Within r2SCAN, ZnO (space group P6_3mc) doped with 5.9×10²⁰ cm⁻³ of Nb replacing 1.39% of the Zn atoms (neutral dopant superlattice, lattice fixed at the undoped r2SCAN value, C$_{s}$ site, without SOC) (remark: not checked against measurements; another form is close in energy, and other methods may prefer it) is found to have a mean energy of the lowest minority-spin Nb d level in the conduction band (above the valence band edge) of 3.23 eV, a bottom of the lowest minority-spin Nb d level in the conduction band (above the valence band edge) of 3.11 eV, a top of the lowest minority-spin Nb d level in the conduction band (above the valence band edge) of 3.32 eV, a filling of the lowest minority-spin Nb d level in the conduction band of 0.0 % and a share on Nb of the lowest minority-spin Nb d level in the conduction band of 68 %. Nb-doped α-Ga$_{2}$O$_{3}$ (R-3c) with 6.25% of the Ga sites substituted (2.6×10²¹ cm⁻³) (without spin-orbit coupling, periodic arrangement of neutral dopant atoms, undoped bulk r2SCAN cell dimensions) was studied in HSE06 on r2SCAN geometries (remark: not checked against measurements), where its mean energy of the lowest minority-spin Nb d level in the conduction band (above the valence band edge) equals 7.09 eV, its bottom of the lowest minority-spin Nb d level in the conduction band (above the valence band edge) equals 7.01 eV, its top of the lowest minority-spin Nb d level in the conduction band (above the valence band edge) equals 7.16 eV, its filling of the lowest minority-spin Nb d level in the conduction band equals 0.0 % and its share on Nb of the lowest minority-spin Nb d level in the conduction band equals 77 %.